Computed values

Within LAK on r2SCAN geometries, an O atom (bonded to 1 In, 1 Ga and 1 Zn; to 2 In, 1 Ga and 1 Zn without the defect; 2.02 Å from the defect) at an O vacancy (charge +2; the missing O was bonded to 2 In, 1 Ga and 1 Zn; nearest metals In at 2.0 Å, Zn at 2.1 Å, Ga at 2.3 Å, In at 2.8 Å and In at 2.8 Å) in a-InGaZnO4 cooled at a rate of 3 × 10¹² K/s (remark: such values missed their lab check; a learned potential made the glass; includes a lasting rearrangement of the glass) is found to have a quadrupole coupling C_Q of ¹⁷O of -2.43 MHz.